Computed values

Sc2CoCu in P4/mmm; DFT-r2SCAN; interband ε$_2$ at 3 eV: 9.9; interband ε$_2$ at 5 eV: 7.4
LaMgPdAg in R3m; DFT-r2SCAN; interband ε$_2$ at 3 eV: 10; interband ε$_2$ at 5 eV: 5.0
CaPd$_4$ZnSb$_2$ in R-3m; DFT-r2SCAN; interband ε$_2$ at 0.5 eV: 41; interband ε$_2$ at 0.75 eV: 34; interband ε$_2$ at 1 eV: 19; interband ε$_2$ at 1.25 eV: 15; interband ε$_2$ at 1.5 eV: 11; interband ε$_2$ at 2 eV: 17
Ba$_2$Ir$_4$Sn$_3$Sb in P-4m2; DFT-r2SCAN; interband ε$_2$ at 0.5 eV: 46; interband ε$_2$ at 0.75 eV: 45; interband ε$_2$ at 1 eV: 44; interband ε$_2$ at 1.25 eV: 36; interband ε$_2$ at 1.5 eV: 22; interband ε$_2$ at 2 eV: 14
Ba$_2$Ga$_7$Ge in P-4m2; DFT-r2SCAN; interband ε$_2$ at 0.5 eV: 39; interband ε$_2$ at 0.75 eV: 28; interband ε$_2$ at 1 eV: 26; interband ε$_2$ at 1.25 eV: 27; interband ε$_2$ at 1.5 eV: 29; interband ε$_2$ at 2 eV: 24
SrLaIn in P3m1; DFT-r2SCAN; interband ε$_2$ at 0.5 eV: 54; interband ε$_2$ at 0.75 eV: 51; interband ε$_2$ at 1 eV: 34; interband ε$_2$ at 1.25 eV: 27; interband ε$_2$ at 1.5 eV: 25; interband ε$_2$ at 2 eV: 15
Ca$_3$Pd$_2$Sn$_4$ in C2/m; DFT-r2SCAN; interband ε$_2$ at 3 eV: 13; interband ε$_2$ at 5 eV: 5.9
Ac$_2$Au$_3$Al$_4$Ge in P-4m2; DFT-r2SCAN; interband ε$_2$ at 0.5 eV: 71; interband ε$_2$ at 0.75 eV: 52; interband ε$_2$ at 1 eV: 35; interband ε$_2$ at 1.25 eV: 20; interband ε$_2$ at 1.5 eV: 16; interband ε$_2$ at 2 eV: 15